We ran HSE06 (relaxed in HSE06) on O_i in a-InGaZnO4 (at a site where it rests at charge 0 as a peroxide ion, with O bonded to Ga at 1.94 Å, In at 2.21 Å, and O bonded to In at 2.10 Å, Zn at 2.17 Å) (remark: a learned potential made the glass; not checked against measurements, and a related check on crystals missed; the RPA puts such levels lower in energy; one site in one model) and found that its transition level below conduction band (0/-2) is 1.29 eV. We ran transition-state theory on r2SCAN+rVV10 on the reaction O-H* + HfCp2Cl2 → O-Hf(C5H5)Cl2* + CpH (HfCp2Cl2 = dichlorobis(cyclopentadienyl)hafnium) at a full inhibitor layer of (dimethylamino)trimethylsilane (bound by SiMe3(NMe2) + H* → SiC3H9* + C2H7N; 2.5 per nm²), less one molecule per cell, on amorphous HfO2 with 6.7×10¹⁴ OH/cm² (1.19 nm² cell, gas at 10 Pa) (remark: not checked against measurements; from a constrained structure, not a true saddle; one patch of a glass that a learned potential made; with estimated vibrations) and found that its log10 of the prefactor of the reaction from the adsorbed state in s⁻¹ (250 °C) is 11.6 and its log10 of the rate constant of the reaction from the adsorbed state in s⁻¹ (250 °C) is -11.1. We ran RPBE on the Σ41 (910)[001] symmetric tilt grain boundary in bcc W (remark: the same calculation in r2SCAN missed its lab check; may depend on the cell's size) and found that its grain boundary energy is 1.791 J/m². When bond scission in MoO2I* yielding MoO2* + I* on hexagonal MoSi2(10-11) terminated by Si atoms is calculated with rev-vdW-DF2 (remark: the barrier may be too low, as DFT didn't follow the whole path), the Mo-I distance in the transition state (breaking bond) is 3.31 Å, the magnitude of the transition state's imaginary frequency (rigid slab) is 34 cm-1, the net Bader charge on the adsorbate in the transition state is -2.21 e and the zero-point correction to the forward barrier is -0.01 eV. When Y4C5 (Pbam) (r2SCAN structure, axes c < a < b) is calculated with r2SCAN + Boltzmann transport with a constant mean free path (remark: not checked against measurements), the transverse orbital magnetoresistance Δρ/ρ (averaged over three axes, with field times mean free path at 100 T nm) is 1.1 %, the transverse orbital magnetoresistance Δρ/ρ (averaged over three axes, with field times mean free path at 1000 T nm) is 28 %, the longitudinal orbital magnetoresistance Δρ/ρ (averaged over three axes, with field times mean free path at 100 T nm) is 0.58 % and the longitudinal orbital magnetoresistance Δρ/ρ (averaged over three axes, with field times mean free path at 1000 T nm) is 14 %. When a surface Zr atom (bonded to 3 F and 4 O; 2.7 Å below the surface's top heavy atom; one of 3 alike) of ZrO2(-111) (monoclinic, fluorinated, F coverage 18.0 nm⁻²) is calculated with r2SCAN+rVV10 (remark: the surface is metastable, as it has a lower form), the shortest bond length Zr-F is 2.02 Å, the longest bond length Zr-F is 2.20 Å, the shortest bond length Zr-O is 2.07 Å and the longest bond length Zr-O is 2.14 Å. When the etch step (*O)SiF3 + PF3(g) → *OPF2 + SiF4(g) (PF3 breaking the last Si-O back bond; once the site has reacted with 2 HF) on α-cristobalite SiO2(101) slab terminated by 4.9 single Si–OH groups per nm² of surface (1.63 nm² cell) is calculated with HSE06-D3(BJ)//r2SCAN+rVV10, the calculated gap of the thin slab with its surface states (before the step) is 7.74 eV, the highest occupied level of the slab (before the step, relative to vacuum) is -9.18 eV, the lowest unoccupied level of the slab (before the step, relative to vacuum) is -1.44 eV, the calculated gap of the thin slab with its surface states (after the step, with any gaseous product gone) is 6.84 eV, the highest occupied level of the slab (after the step, with any gaseous product gone, relative to vacuum) is -8.18 eV and the lowest unoccupied level of the slab (after the step, with any gaseous product gone, relative to vacuum) is -1.34 eV. We ran r2SCAN+rVV10 on the reaction Si-CH3 + H2 → Si-H + CH4 of one molecule with one Si-CH3 bond in a-SiC:H with 42 at.% H (modeled as Si40C44H60) (at one 1.88 Å bond picked for a low transition state and for a low product, with the attacked Si bonded to 2 C and 2 Si, and the leaving C to 3 H and 1 Si at angles of 108°, 109° and 114° to the bond) (remark: this method missed its lab check on reaction energies; the glass is a bond-switching model) and found that its free energy of reaction (each gas at 1 bar, with the by-product removed to the gas, 25 °C) is -0.47 eV, its free energy of reaction (each gas at 1 bar, with the by-product removed to the gas, 400 °C) is -0.55 eV and its free energy of reaction (each gas at 1 bar, with the by-product removed to the gas, 900 °C) is -0.59 eV. When Al_Zr-V_Zr pair in Zr3Al (Pm-3m) is calculated with r2SCAN (remark: not checked against measurements), the binding energy (positive if they attract) (Zr vacancy and Al on Zr's site) is 0.14 eV. When tin on the gallium site in monoclinic Ga2O3 (octahedral Ga site, charge +1, no free-carrier scattering, 1e20 defects/cm³) is calculated with HSE06 (partly with r2SCAN force constants) + T-matrix and Boltzmann transport (remark: the same calculation in r2SCAN missed its lab check on dopants that give free carriers; the defect's scattering is probably a little low), the mean phonon-defect scattering rate from the force-constant change alone (1.5 THz) is 0.24 ns⁻¹, the mean phonon-defect scattering rate from the force-constant change alone (2 THz) is 1.5 ns⁻¹, the mean phonon-defect scattering rate from the force-constant change alone (3 THz) is 4.7 ns⁻¹, the mean phonon-defect scattering rate from the force-constant change alone (4 THz) is 22 ns⁻¹ and the mean phonon-defect scattering rate from the force-constant change alone (6 THz) is 23 ns⁻¹. We ran r2SCAN on HSE06 geometries on Mg on Zn's site next to a vacancy of Zn in wurtzite ZnO (P63mc) (charge +1, spin 3/2, about Cs symmetry, nucleus: O with 3 Zn at 2.00 to 2.01 Å, with the most spin, mean of 2 alike) (remark: in a test radical the isotropic part was over 25% off the all-electron value) and found that its isotropic ¹⁷O hyperfine coupling a is -23.6 MHz and its axial ¹⁷O hyperfine coupling b (A∥ = a + 2b) is -27.8 MHz. When an isolated pair of neutral He and Sc atoms (lowest electronic state found, relative to the separate atoms) is calculated with scalar-relativistic LDA (remark: not checked against measurements), the interaction energy (2 Å apart) is 0.297 eV, the interaction energy (2.2 Å apart) is 0.224 eV, the interaction energy (2.4 Å apart) is 0.170 eV, the interaction energy (2.6 Å apart) is 0.119 eV, the interaction energy (2.8 Å apart) is 0.076 eV and the interaction energy (3 Å apart) is 0.044 eV. We ran ωB97M-V//ωB97X-D3(BJ) on the gas-phase dissociation GaCl2(NEt2)⁻ → GaCl(NEt2)⁻ + Cl (remark: not checked against measurements) and found that its dissociation energy at 0 K is 3.13 eV. When the reaction MoO2Cl2 → MoO2Cl2* (between the inhibitors) at a full inhibitor layer of butanal (bound by butanal → C4H7O* + ½ H2; 5.9 per nm²) on clean Mo(110) (1.54 nm² cell) is calculated with r2SCAN+rVV10 (remark: not checked against measurements; other bonds change too), the reaction energy (from the separated reactants to the adsorbed products) is -2.12 eV. We ran PBE0-D3(BJ)//ωB97X-D3(BJ) on the gas-phase dissociative electron attachment e⁻ + SeO2F → SeOF⁻ + O (remark: not checked against measurements) and found that its thermochemical threshold energy at 0 K is 0.81 eV. We ran HSE06 on regular O site near the interface between amorphous In3GaZn2O8 and amorphous Al2O3 on top of it (4.2 Å into the amorphous In3GaZn2O8 from interface 2, total charge +1, reaction: O-H → H on another O, sought towards the channel's middle) (remark: one path at one site in one model; not checked against measurements) and found that its forward barrier is 0.21 eV.